formula & symmetry & method & remark & highest Γ-point phonon frequency [1/cm] \\
\hline
BAsO₃ & Cc & r2SCAN & without LO-TO splitting & 1362 \\